| Crystal | Space group | Case | Theory | Remark | Result |
|---|---|---|---|---|---|
| TaNb2MoC2 | P3m1 | Mn substituting for Ta, 1 in 4 | r2SCAN+rVV10 | - | substitution energy E_sub 1.38 eV |
| RhIr₂Te₆ | C2/m, no. 12 | - | DFT (PBEsol) | - | average DOS within approximately ±0.2 eV of the Fermi level 0.236 states/eV per atom |
| NaLa₂TlSe₃S | Pm, no. 6 | - | DFT (r2SCAN) | - | E_f -1.86 eV atom⁻¹ |
| Ca₄LaB₃O₁₀ | Cm, no. 8 | Cl incorporated on the O sublattice (site 2 of 6), 1-in-20 replacement | r2SCAN+D3(BJ)-ATM | - | substitution energy E_sub 4.97 eV |
| MnP-type WP (010) surface | Pnma, no. 62 | film thickness 6.5 Å | DFT (PBEsol) | - | surface energy γ 2.33 J/m^2 |
| Mg₂Cd₃AgCu₂ | C222, no. 21 | - | SevenNet-l3i5 (machine-learned potential) | - | atomic volume 17.9 Å³/atom |
| Ca₄PdAg | P4/mcc, no. 124 | Zn incorporated on the Pd sublattice, 1-in-4 replacement | MS1 | doubtful: it includes the strain energy of another functional's geometry | substitution energy E_sub 1.06 eV |
| SrCaGeO₄ | Cmcm, no. 63 | - | hybrid DFT (HSE06) | - | enthalpy of mixing ΔH_mix from the I4/mmm end members Ca₂GeO₄ and Sr₂GeO₄ 13.98 meV per atom |
| HgZnSe₂ | I-42d, no. 122 | Ag incorporated on the Zn sublattice, 1-in-8 replacement | BEEF-vdW | doubtful: it includes the strain energy of another functional's geometry | substitution energy E_sub 1.79 eV |
| NiAs-type NbS (10-10) surface | - | film thickness 16.9 Å | HSE12s | - | computed energy band gap 0.00 eV |
| antiperovskite Ca3SnO | Pm-3m | Bi substituting for Sn, 12.5% Bi | r2SCAN+D3(BJ)-ATM | doubtful | net magnetic moment of the simulation cell (spin only) 0.497 μ_B; largest on-site spin moment 0.009 μ_B |
| Zn3S2Te | P63mc | - | MACE-MPA-0 (machine-learned potential) | - | C44 18.16 GPa; isotropic Poisson ratio (VRH) 0.319; longitudinal sound speed in the polycrystalline material 4.189 km/s; transverse acoustic velocity vT in polycrystalline form 2.161 km/s; Debye temperature ΘD from the average sound velocity 252.9 K |
| LaPdCuSn₂ (100) surface | P4/nmm, no. 129 | film thickness 6.7 Å | DFT (r2SCAN) | - | vacuum work function 4.00 eV |
| Pt₂Cu₃ | C2/m, no. 12 | Co incorporated on the Pt sublattice, 1-in-12 replacement | r2SCAN+rVV10 | - | average DOS within approximately ±0.4 eV of the Fermi level 0.529 states/eV per atom; spin polarization near the Fermi level -8.80 %; net magnetic moment of the simulation cell (spin only) 2.623 μ_B; largest on-site spin moment 2.162 μ_B |
| MgPtIn₄ | I4/mcm, no. 140 | Al incorporated on the Pt sublattice, 1-in-4 replacement | DFT (r2SCAN) | - | substitution energy E_sub 2.14 eV |
| Ca₅Bi₃O | Fmmm, no. 69 | W incorporated on the Bi sublattice (9-fold site), 1-in-12 replacement | PET-MAD-S 1.6 (machine-learned potential) | - | substitution energy E_sub 7.46 eV |
| TaSn₂S₃Se₃ | P3m1, no. 156 | Br incorporated on the Se sublattice (site 1 of 3), 16.7% Br doping | rev-vdW-DF2 | - | average DOS within approximately ±0.4 eV of the Fermi level 0.335 states/eV per atom |
| V4MnAl | P4/mmm | - | DFT (r2SCAN) | - | lattice parameter along the a axis 2.971 angstrom; c lattice constant 8.855 angstrom; theoretical density 6.069 g/cm3; average nearest-neighbour interatomic distance 2.549 angstrom; shortest nearest-neighbor distance 2.529 angstrom |
| SnSi₄C₅ | Cm, no. 8 | B incorporated on the C sublattice (site 2 of 5), 1-in-15 replacement | DFT (r2SCAN) | - | substitution energy E_sub 1.75 eV |
| In₂Al₃P₅ | I-4m2, no. 119 | - | DFT (r2SCAN) | - | computed max. energy gap near EF 1.702 eV; computed energy gap between occupied and unoccupied states 1.702 eV |
| orthorhombic RuB₂ | - | P incorporated on the B sublattice, 1-in-16 replacement | HISS | - | average DOS within approximately ±0.4 eV of the Fermi level 0.174 states/eV per atom |
| HfTiIr₂Ni₄Ge₄ | I4mm, no. 107 | - | DFT (r2SCAN) | - | average DOS within approximately ±0.4 eV of the Fermi level 0.816 states/eV per atom |
| Sc₅Ir₆Sn | C2/m, no. 12 | neutral Ir antisite on the Sc site (site 2 of 3), supercell size: 24 atoms, reference: pure elements | optB88-vdW | doubtful: it includes the strain energy of another functional's geometry | E_f 3.30 eV |
| K₂H₂MnOF₅ | P2₁/m, no. 11 | - | PBEsol+DMFT | not the ground state | largest lasting magnetic moment of any d shell in the paramagnetic regime 3.918 μ_B; largest instantaneous d-electron local moment 3.967 μ_B |
| Ca₃Pd₂Ag | P4/mmm, no. 123 | neutral Ag-site vacancy, 24-site supercell | hybrid DFT (HSE06) | - | average DOS within approximately ±0.4 eV of the Fermi level 0.337 states/eV per atom |
| 2H-NbS₂ | - | - | optB88-vdW | - | average DOS within approximately ±0.4 eV of the Fermi level 0.719 states/eV per atom |
| Ta2Ni3Rh | Amm2 | - | HISS | - | average DOS within approximately ±0.4 eV of the Fermi level 0.281 states/eV per atom |
| TiMo₃S₆Te₂ | P1, no. 1 | neutral interstitial Te, 24-site supercell | r2SCAN+D3(BJ) | doubtful: the cells may differ in a second way, such as a distortion that only some of them made, so their differences needn't come from the stated change | average DOS within approximately ±0.4 eV of the Fermi level 0.336 states/eV per atom |
| La₂Cu₃PtGe₄ | P-4m2, no. 115 | neutral La-site vacancy, supercell size: 30 atoms, reference: pure elements | hybrid DFT (HSE06) | doubtful: it includes the strain energy of another functional's geometry | E_f 5.08 eV |
| Fe₂Ga₃ | P-3m1, no. 164 | - | DFT (r2SCAN) | - | lattice parameter along the a axis 4.159 angstrom; c lattice constant 4.933 angstrom; theoretical density 7.212 g/cm3; average nearest-neighbour interatomic distance 2.419 angstrom; shortest nearest-neighbor distance 2.410 angstrom |
| Ti₂WCuAl₈ | Amm2, no. 38 | Hg incorporated on the Al sublattice (next to 6 Al, 2 Cu, 2 Ti and 2 W), 1-in-24 replacement | r2SCAN+SOC | - | average DOS within approximately ±0.4 eV of the Fermi level 0.387 states/eV per atom |
| CaCuBi | P6₃mc, no. 186 | Sn incorporated on the Bi sublattice, 1-in-8 replacement | DFT (r2SCAN) | doubtful: it relaxed to a cell whose proportions differ from the given one's by over 8% | substitution energy E_sub 0.14 eV |